[rev-vdW-DF2] Al(CH3)3 adsorbed on Ru(0001) with an F precoverage of 11.8 nm⁻², slab cell with a surface area of 1.02 nm² (remark: it may split as it lands): net Bader charge of the adsorbate = 0.95 e, work function change upon adsorption, ΔΦ = -1.38 eV, maximum harmonic vibrational wavenumber of the adsorbate = 3015 cm^-1
[harmonic transition-state theory on RPBE//rev-vdW-DF2] dissociation of adsorbed Mo(PF3)6 into adsorbed Mo(PF3)5 and PF3 on the Si-terminated (112) surface of tetragonal MoSi2 carrying 1.2 N(CH3)2 per nm², slab cell with a surface area of 1.65 nm² (remark: may be too fast, as any rise to the separated fragments isn't counted; the reactant is unbound in this method, so this means little): log10 k_fwd (s⁻¹) at 200 °C = -2.7, log10 k_fwd (s⁻¹) at 300 °C = 0.1, log10 k_fwd (s⁻¹) at 400 °C = 2.0
[transition-state theory on HSE06-D3(BJ)//r²SCAN+rVV10] (2×1) Si0.5Ge0.5(100) with one hydrogen atom chemisorbed on each atom of the surface dimers, etch step H2O2(g) → H2O (near the surface, with no covalent bond to it) + O (on the site's neighbour Si and a further Si), with the surface's Si-Si parted (the first reaction of H2O2 near the Ge-Si back bond of (*Ge)(*Si)(*SiH)GeH), near the site: one Si that starts bonded to Si at 2.34, Si at 2.36, Si at 2.39 and Ge at 2.40 Å, 1.22 nm² cell (remark: r2SCAN+rVV10 missed its lab check on barriers; another bond may react more easily; one random arrangement of the alloy): log10(r/s⁻¹) for barrier crossing per vacant site from the gas at 1 Torr and 25 °C = -12.7, log10(r/s⁻¹) for barrier crossing per vacant site from the gas at 1 Torr and 250 °C = -6.3, log10(r/s⁻¹) for barrier crossing per vacant site from the gas at 1 Torr and 600 °C = -2.7, log10 of the forward rate constant (s⁻¹) at 25 °C, starting from the adsorbed reactant = -6.7, log10 of the forward rate constant (s⁻¹) at 250 °C, starting from the adsorbed reactant = 1.2, log10 of the forward rate constant (s⁻¹) at 600 °C, starting from the adsorbed reactant = 5.5
[LDA] Pca21-phase HfO2 with strontium on 3.12% of its cation sites, 1.56% of its O sites vacant to compensate and a further 3.12% vacant without compensation, all stresses relaxed to zero, one SQS model Hf31SrO61, homogeneous (not domain-wall) switching with polar and spacer layers swapped (remark: the same calculation in r2SCAN+rVV10 missed its lab check; real films switch at far lower fields): intrinsic Ec from the steepest slope of the path (forward) = 14.7 MV/cm, intrinsic coercive field for backward switching, from the steepest slope of the energy path = 10.1 MV/cm
[HSE06 on r²SCAN geometries] amorphous Ga-Zn oxide (Ga:Zn = 1:5), O atom (bonded to 4 Zn; 3.85 Å from the defect) at interstitial H (charge -1; as a hydroxyl; nearest metals Ga at 2.3 Å, Zn at 2.6 Å, Zn at 2.7 Å, Ga at 2.7 Å and Ga at 3.4 Å) (remark: such values missed their lab check; a learned potential made the glass; metals trap two of the electrons, and in HSE06 such forms are almost never as stable as charge +1): C_Q (e²qQ/h) of ¹⁷O = -2.55 MHz
[transition-state theory on rev-vdW-DF2//r²SCAN+rVV10] clean InN (11-20) facet, reaction NH3(g) → NH2* + H* (dissociative adsorption; NH2 goes to the In atom and H to the N atom) at two bonded surface atoms (bare In and bare N), in-plane supercell area 1.40 nm² (remark: r2SCAN+rVV10 missed its lab check on barriers): log10(rate/s⁻¹) per free site from the gas at 1 Torr, 400 °C = 4.2, log10(rate/s⁻¹) per free site from the gas at 1 Torr, 550 °C = 3.9, log10(rate/s⁻¹) per free site from the gas at 1 Torr, 700 °C = 3.8, base-10 logarithm of the rate constant (s⁻¹) at 400 °C, with the adsorbed state as the initial state = 5.3, base-10 logarithm of the rate constant (s⁻¹) at 550 °C, with the adsorbed state as the initial state = 6.8, base-10 logarithm of the rate constant (s⁻¹) at 700 °C, with the adsorbed state as the initial state = 7.8
[r²SCAN on r²SCAN+rVV10 geometries] bare GaN(10-10), Mo atom (bonded to 6 C, and to Ga of the surface) of intact adsorbed Mo(CO)6, coverage 1.01 per nm²: ground-state partial charge on Mo from Bader analysis = 1.36 e, final-state Bader charge of Mo, including the core-hole charge = 1.04 e, change in adsorbate Bader electron population from the ground state to the core-hole state (overestimates electron transfer) = 0.32
[r²SCAN ΔSCF] rhombohedral perovskite lanthanum aluminium oxide, V_O–V_O pair, charge 0, atom: O with 2 Al at 1.89 to 1.92 Å and 4 La at 2.57 to 2.79 Å, 2.7 Å from the defect (remark: such values missed their lab check): O 1s XPS chemical shift relative to the defect-free host = 0.02 eV, initial-state O 1s binding-energy shift with respect to the pristine crystal = 0.18 eV, final-state term of the O 1s CLS (referenced to the defect-free bulk) = -0.16 eV
[r2SCAN] rhodium aluminide (No. 221), Zr diffusing by the vacancy mechanism, substitutional on the Rh site, paired with V_Rh (remark: not checked against measurements; an upper bound; activation energies built on it missed their lab check): 3D migration barrier = 3.85 eV, E_saddle,max (solute hops) − E_min (solute–vacancy pair) = 2.00 eV
[ωB97M-V//ωB97X-D3(BJ)] gas-phase dissociative ionization e⁻ + Ru(CO)(tBu-dad) → Ru(tBu-dad)⁺ + CO + 2 e⁻, tBu-dad: 1,4-di-tert-butyl-1,4-diazabutadiene (remark: not checked against measurements; far from the other functionals; a ground state's spin is unsure): thermodynamic energy threshold E_thr at 0 K = 7.23 eV
[ωB97M-V//ωB97X-D3(BJ)] gas-phase reaction MoO2(acac)2 + C6H5OH → MoO(OC6H5)(acac)2(OH), second reactant: a molecular model of a phenolic hydroxyl; surface modeled: an oxidised carbon mask, or a resist; acac: acetylacetonate: Eckart-barrier tunneling enhancement factor at the highest saddle point at 100 °C = 3.1, Eckart-barrier tunneling enhancement factor at the highest saddle point at 200 °C = 2, Eckart-barrier tunneling enhancement factor at the highest saddle point at 300 °C = 1.6, Eckart-barrier tunneling enhancement factor at the highest saddle point at 400 °C = 1.4
[r2SCAN] 2H-moly disulfide, Ti_Mo–N_S pair, 2H polytype, at the measured lattice, charge -1, atom: Mo with 1 N at 1.98 Å and 5 S at 2.40 to 2.43 Å, 2.0 Å from the defect: ground-state q_Bader(Mo) = 1.40 e, shift in the QTAIM atomic charge of Mo from its value in the defect-free crystal = 0.14 e
[HSE06 on r²SCAN geometries] amorphous In-Ga-Zn-O (In:Ga:Zn = 5:1:3), O atom (bonded to 3 In; 2.62 Å from the defect) at an O vacancy with one H 3.7 Å away (charge +1; as H on metal; the missing O was bonded to 3 In and 1 Zn; the metals nearest to the vacant site are Zn at 1.6 Å, In at 2.1 Å, In at 2.6 Å, Zn at 3.0 Å and In at 3.0 Å) (remark: such values missed their lab check; a learned potential made the glass): C_Q (e²qQ/h) of ¹⁷O = 4.52 MHz
[ωB97M-V/SMD//B3LYP-D4] fifth transition state in the aqueous cleavage of the Si-C bond of SiF3-CH2SiH3 (a cluster model of SiC or SiCO) by NH2O⁻, 3 further explicit waters, etchant at 1 mol/L, associative path; at this point: Si-C breaks and H transfer: Wiberg bond order between the central Si and the leaving C = 0.25, IAO charge on the central Si atom = 1.92 e, leaving-carbon IAO charge = -1.11 e
[harmonic transition-state theory on RPBE//rev-vdW-DF2] CH3OH* → CH3* + OH* over Mo(110) precovered with acetylacetonate at 2.3 nm⁻², 1.75 nm² cell, acac: acetylacetonate (remark: the layer rearranges into a lower form than its reference; the layer has a lower arrangement that the search missed; the barrier may be too low, as DFT didn't follow the whole path): log10(k_rev/s⁻¹) at 300 °C, per site at unit coverages = -8.5
[PBEsol] α-cristobalite SiO2(101) with 4.9 single silanols per nm², band of the Hf-O stretch of OH bonded to Hf (mixed with the bend of OH bonded to Hf; the 2nd highest in wavenumber of 3 such; one mode per cell) at the reacting site before the step Hf-O-H* + GaMe3 → Hf-O-GaMe2* + CH4 (earlier: HfCl4 binds at O-H and loses Cl as HCl, then H2O replaces the grafted group's Cl with OH, releasing HCl (three times)), 1.6 nm² cell (remark: not checked against measurements; less sure, as it couples to atoms that were held; rough, from few k-points): IR band intensity per simulation cell (sum over both field directions parallel to the surface) = 52 km/mol
[HSE06] 4H-carborundum (No. 186), F_i–Mg_Si pair, at the k site of Si, total magnetic moment 2 μ_B for q = +1 and 1 μ_B for q = 0 (remark: the spin is unsure; such energies were too low in their lab check): vertical photoluminescence energy for electron capture at charge +1 = 2.25 eV, vertical photoionization energy for electron emission from charge state 0 = 3.00 eV, photon energy of vertical emission on hole capture at charge 0, if radiative = 0.14 eV, vertical excitation energy from the VBM to the defect level, initial charge state +1 = 0.89 eV
[harmonic transition-state theory on optB88-vdW//rev-vdW-DF2] cleavage of Si2H6* to 2 SiH3* on Si-terminated Mo3Si(110) at 3.7 N(CH3)2 nm⁻² precoverage, slab cell with a surface area of 1.35 nm² (remark: the same calculation in rev-vdW-DF2 missed its lab check on clean surfaces' barriers; the layer rearranges into a higher form than its reference, and a lower one may exist; an adsorbate has partly split; an adsorbed state may be short-lived; the search may have missed a lower arrangement of the layer): log10 k_fwd (s⁻¹) at 200 °C = 10.5, log10 k_fwd (s⁻¹) at 300 °C = 10.9, log10 k_fwd (s⁻¹) at 400 °C = 11.2
[r²SCAN on HSE06 geometries] ZrSiO4 (I41/amd), F on O's site next to La on Zr's site, charge +1, spin 1/2, about C1 symmetry, nucleus: Si with 4 O at 1.60 to 1.65 Å, 1.65 Å from the atom with the most spin (remark: the defect's images may have set the spin's place): ∫(ρ↑ − ρ↓) dV over the atom's Voronoi cell = -0.009 electrons
[ωB97X-D3(BJ)] pre-reactive complex for gas-phase ligand exchange between IrH(CO)4 and Zn(C2H5)2 to form Ir(C2H5)(CO)4 and ZnH(C2H5), S = 0: entropy relative to the separated reactants at 298 K and 1 bar = -173.4 J/(mol K), overall charge on the first reactant's atoms by Hirshfeld (stockholder) partitioning = 0.14 e
[r2SCAN] Cu(111)/bcc Ta(110) CSL heterointerface containing Ca, 0.78 nm² of interface per solute atom, supercell with 14:10 surface cells, rotation angle 10.2°, in-plane strains in Ta of 3.1% and -2.7% (remark: this method missed its lab check; an idealized interface, with no sites tried inside the Ta; the conductor would break within itself first): solute-induced change in the work of separation per solute atom in the Rice-Wang model, solute on the Ta side after fracture (negative = embrittling) = -2.00 eV, W_sep(segregated) − W_sep(clean), solute on the Ta free surface = -0.41 J m⁻²
[LAK on r²SCAN geometries] amorphous In-Ga-Zn-O (In:Ga:Zn = 10:1:1), In atom (bonded to 5 O; 3.15 Å from the defect) at an O vacancy holding two H (charge 0; as two H on metals; the missing O was bonded to 2 In and 1 Ga; nearest metals In at 1.8 Å, In at 2.1 Å, Ga at 2.9 Å, In at 3.2 Å and In at 3.5 Å) (remark: such values missed their lab check, which had only other elements; a learned potential made the glass): ¹¹⁵In NQCC (C_Q) = -247 MHz
[r²SCAN-D4/SMD//B3LYP-D4] H2O2-mediated Al-N cleavage of cluster Al(NH2)2(NH3)-NHAl(NH2)2(NH3) (modelling AlN) in aqueous solution, O-O bond kept, 3 additional explicit waters, etchant concentration 1 mol/L, via initial coordination of the entering group to the metal (remark: this method missed its lab check; includes the metal's uptake of water; the metal may hold too few waters; forms with a further bridge, which can be much lower, were left out): Gibbs energy change ΔG for forming the prereaction complex from the separated reactants at 25 °C = -236.5 kJ/mol, ΔG‡(TS1) vs. separated reactants (Al–O formation, 25 °C) = -198.1 kJ/mol, relative free energy of the pre-cleavage intermediate carrying a new non-aqua ligand on the metal (25 °C, sum of isolated reactants set to zero) = -247.8 kJ/mol, free energy of the second transition state (Al–N bond breaking) relative to the isolated reactants at 25 °C = -202.8 kJ/mol, Gibbs energy ΔG of the post-reactive complex relative to the reactants at infinite separation (25 °C) = -251.0 kJ/mol
[HSE06 on r²SCAN geometries] amorphous In-Ga-Zn-O (In:Ga:Zn = 5:1:6), Zn atom (bonded to 5 O; 3.65 Å from the defect) at interstitial H (charge -1; as H on metal; nearest metals Zn at 1.7 Å, Zn at 1.8 Å, Zn at 2.9 Å, Zn at 2.9 Å and In at 3.1 Å) (remark: such values missed their lab check; a learned potential made the glass; usually not the lowest form at this charge; the sign means little, as η is near 1): nuclear quadrupole coupling constant C_Q of ⁶⁷Zn = 22.6 MHz
[r2SCAN] amorphous In-Ga-Zn-O (In:Ga:Zn = 2:1:1), O atom (of those within 4 Å) whose 1s level changes most at an O vacancy (charge 0) (remark: such values missed their lab check; a learned potential made the glass; some sites may ionize in a larger cell; some sites include a lasting rearrangement of the glass): mean ¹⁷O abs(C_Q), 3 sites bonded to 3 In = 4.12 MHz, average absolute ¹⁷O quadrupole coupling constant C_Q for the 3 sites where O is bonded to 3 In and 1 Zn = 2.43 MHz, mean ¹⁷O abs(C_Q), 3 sites bonded to 4 In = 2.34 MHz, ¹⁷O quadrupole coupling constant magnitude C_Q averaged over the 3 sites where the ¹⁷O bonds to 1 In, 1 Ga and 2 Zn = 2.22 MHz
[r²SCAN+rVV10//rev-vdW-DF2] adsorbed cyclo[CH2CH2CH2CH2CH2CH2CH2CH] on η2-phase CuAl(001) with Al/Cu termination (lattice axes ordered b < c < a) (remark: the same calculation in rev-vdW-DF2 missed its lab check): formation energy ΔEf with respect to gaseous CH4 and H2 = 5.88 eV
[optB88-vdW//rev-vdW-DF2] dissociation step *Rh(CH2CHCH2)(CO)2 → *Rh(CH2CHCH2)(CO) + *CO on H/Rh(211) with 11.2 H atoms per nm² already on the surface, slab cell with a surface area of 1.07 nm² (remark: the same calculation in rev-vdW-DF2 missed its lab check on clean surfaces' barriers; it binds differently on the clean surface): ΔΔE_TS (covered − clean, each vs. gas phase) = 1.20 eV
[transition-state theory with Eckart tunneling on ωB97M-V//ωB97X-D3(BJ)] gas-phase reaction Hf(N(CH3)2)3Cp + Si(NH2)4 → Hf(N(CH3)2)3(NH2) + Si(NH2)3(cyclo[CHCHCHCHCH]), second reactant: a molecular model of an amino group; surface modeled: silicon nitride (remark: not checked against measurements; another of the model's groups binds in the highest saddle, which may lie too low): common logarithm of the limiting high-pressure reaction probability per collision at 100 °C = -19.6, common logarithm of the limiting high-pressure reaction probability per collision at 200 °C = -17.2, common logarithm of the limiting high-pressure reaction probability per collision at 300 °C = -15.6, common logarithm of the limiting high-pressure reaction probability per collision at 400 °C = -14.5
[HSE06 on r²SCAN geometries] InGaZnO4 (amorphous, low density, 4.75 g/cm³), Ga atom (bonded to 4 O; to 5 O without the defect; 2.52 Å from the defect) at an O vacancy (charge +2; the missing O was bonded to 2 Ga and 2 Zn; nearest metals Ga at 1.7 Å, Zn at 2.1 Å, Ga at 2.5 Å, Zn at 2.7 Å and Ga at 3.1 Å) (remark: such values missed their lab check; a learned potential made the glass; includes a lasting rearrangement of the glass): ⁷¹Ga QCC (C_Q) = -8.7 MHz
[PBEsol] Ta (Im-3m), Fe on Ta's site at the 1/2⟨111⟩ screw dislocation, Burgers vector 1/2⟨111⟩, line along ⟨111⟩, one defect per 8.5 Å of line: shortest interatomic distance to Fe at the core = 2.59 angstrom, net charge of Fe at the dislocation core from Löwdin population analysis = 0.36 e, core-centre distance of the minimum-energy site = 3.0 angstrom, Voronoi excess volume of its most favourable core site before segregation = 0.6 %
[TASK on r²SCAN+rVV10 geometries] a shorted capacitor of polar (Pca21) ZrO2 (001) between Mo(110) electrodes, 8 cation planes thick, bcc Mo strained to fit the film, abrupt single-domain model, polarization counted from cubic fluorite, with 1/2 O added and 1/2 H added for each outermost cation at its top interface, polarized away from the top interface (remark: the same calculation in HSE06 missed its lab check): Φn (P pointing away from the interface) = 1.55 eV, electron barrier Φe at the interface with positive bound polarization charge = 1.66 eV, EF − EV at the interface that the polarisation points away from = 3.56 eV, EF − EV at the interface that the polarisation points towards = 3.45 eV
[r2SCAN] bulk AlAs (F-43m) in which 1.56% of the arsenic sites are occupied by sulfur (impurity density 3.4×10²⁰ cm⁻³), periodic charge-neutral doping, pristine r2SCAN lattice constants, SOC not included (remark: not checked against measurements): number of delocalised electrons contributed per dopant = 1